| formula | space group | case | functional | density of states N(E) averaged over approximately E_F ± 0.2 eV [states/eV per atom] |
|---|---|---|---|---|
| TaCo2NiSi5 | P3m1 | - | TASK | 0.179 |
| face-centered cubic platinum(311) surface | - | 3.5 Å thin film | r2SCAN+SOC | 1.580 |